Simulation summary

Compound & Space group & Theory & Antimony 5s occupation number per atom & Band center ε_5s − E$_{VBM}$ of occupied Sb states [eV] & Antimony 5p occupation number per atom & Band center ε_5p − E$_{VBM}$ of occupied Sb states [eV] & Krypton 4p occupation number per atom & Band center ε_4p − E$_{VBM}$ of occupied Kr states [eV] \\
\hline
SbKrF$_{7}$ & P2$_{1}$/c & r²SCAN+rVV10 & 0.6 & -6.65 & 0.8 & -3.39 & 4.8 & -2.97 \\